Calculated properties

Formula & Symmetry & System & Functional & Remark & Result \\
\hline
the reaction CHOH* → COH* + H* on Al-terminated θ-CuAl2(001) & - & - & rev-vdW-DF2 & this method missed its lab check & activation barrier from the adsorbed reactant 1.76 eV \\
amorphous In-Ga-Zn oxide (In:Ga:Zn = 1:3:6) & - & O atom (bonded to 1 In, 1 Ga and 2 Zn; 2.99 Å from the defect) at an O vacancy holding two H (charge +2; as one H on metal and a hydroxyl; the missing O was bonded to 1 In, 1 Ga and 2 Zn; nearest metals Ga at 1.9 Å, Zn at 2.0 Å, Zn at 2.2 Å, In at 3.1 Å and Ga at 3.5 Å) & LAK on r²SCAN geometries & such values missed their lab check; a learned potential made the glass & quadrupole coupling C_Q of ¹⁷O -2.11 MHz \\
ordered Sc$_{0.125}$Al$_{0.875}$N & Cm & As-for-Al substitution, alloy with ordered site occupancy, 2a crystallographic site with 4 adjacent nitrogen atoms, 1.91 Å away on average & HSE & a further charge may be stable & highest stable charge 2 e \\
the gas-phase dissociative ionization e⁻ + LuF3 → LuF2⁺ + F + 2 e⁻ & - & - & PBE0-D3(BJ)//ωB97X-D3(BJ) & not checked against measurements & thermochemical threshold energy at 0 K 13.30 eV \\
Ru(0001) with 1 ML of H in fcc sites & - & surface Ru atom (bonded to 2 H and 9 Ru, and to C of the adsorbate; 0.1 Å above the adsorbate-free surface's top heavy atom; one of 2 alike) beside reacted CF (turned into CHF (with H from the slab, on Ru)), θ = 0.99 nm⁻² & RPBE ΔSCF on r²SCAN+rVV10 geometries & its lab check passed, but had no case like this; other products may be lower & core-level Ru 3d5/2 binding energy (from the Fermi level, calibrated to one measured line) 279.88 eV; core-level Ru 3d5/2 binding-energy shift (relative to the substrate's own line) -0.11 eV \\
elementary step *C$_6$H$_6$ → *cyclo[CCHCHCHCHCH] + *H on the Mo(321) facet & - & - & harmonic transition-state theory on rev-vdW-DF2 & this method missed its lab check on barriers & log10 of the forward rate constant in s⁻¹ (200 °C) 5.7; log10 of the forward rate constant in s⁻¹ (300 °C) 7.0; log10 of the forward rate constant in s⁻¹ (400 °C) 8.0; log10 of the backward rate constant in s⁻¹ (300 °C, per site at unit coverages) 4.1; log10 of the reaction probability per collision from the gas (300 °C) 0.0 \\
rutile stannic oxide & P4$_2$/mnm & Au-for-Sn substitution, charge state +1, free-carrier scattering neglected, defect concentration 1 × 10²⁰ cm⁻³ & r²SCAN + T-matrix and Boltzmann transport & this method missed its lab check on dopants that give free carriers; the defect's scattering is probably a little low & mean phonon-defect scattering rate from the force-constant change alone (1.5 THz) 0.49 ns⁻¹; mean phonon-defect scattering rate from the force-constant change alone (2 THz) 1.6 ns⁻¹; mean phonon-defect scattering rate from the force-constant change alone (3 THz) 15 ns⁻¹; mean phonon-defect scattering rate from the force-constant change alone (4 THz) 45 ns⁻¹; mean phonon-defect scattering rate from the force-constant change alone (6 THz) 48 ns⁻¹; mean phonon-defect scattering rate from the force-constant change alone (8 THz) 63 ns⁻¹ \\
Ag & Fm-3m & Hf on Ag's site at the intrinsic stacking fault on (111) & RPBE on rescaled r²SCAN geometries (VASP) & not checked against measurements & segregation energy (on the site nearest the fault plane, negative if bound) 0.021 eV; segregation energy (on the lowest site near the fault, negative if bound) 0.004 eV \\
hcp-Ti (31$\bar{4}$2) twin GB & - & - & LDA + Landauer transport & the same calculation in r2SCAN missed its lab check; may depend on the cell's size; its magnetic state is unsure & specific resistance of one spin channel alone (spin up) 5.04 fΩ m²; specific resistance of one spin channel alone (spin down) 5.04 fΩ m² \\
aqueous-phase B–O bond scission by H2O in the BF$_2$–OSi(OH)$_3$ cluster model of borosilicate glass & - & associative mechanism, in pure water, 3 extra water molecules treated explicitly & PBE0-D3(BJ)/SMD//B3LYP-D4 & this method missed its lab check; no saddle was found, so a constrained structure stands in for it; in ωB97M-V/SMD it lies below a neighboring minimum, so is no barrier from that side & Gibbs energy of the first transition state relative to the separated reactants (B-O forms, 25 °C) 5.0 kJ/mol \\
removal of one chlorine atom from an isolated CCl$_2$I$_2$ molecule to leave CClI$_2$ & - & - & ωB97M-V//ωB97X-D3(BJ) & not checked against measurements & bond dissociation energy at 0 K 2.87 eV \\
solution-phase equilibrium [NiCl$_3$(H$_2$O)$_3$]⁻ ⇄ [NiCl$_3$(OH)(H$_2$O)$_2$]²⁻ + H⁺ (solvent: water) & - & - & PBE0-D3(BJ)/SMD//B3LYP-D4 with 12 explicit outer waters & the same calculation in ωB97M-V/SMD missed its lab check; the method's mean absolute error on like measurements is 2.2 log units; a species may have a lower form & pKa at 25 °C 10.0 \\